Calculated properties

With vdW-DF2, we obtain for MnPtCuAl [F-43m] (++−− spin pattern) a net magnetization of 0.00 Bohr magnetons per atom.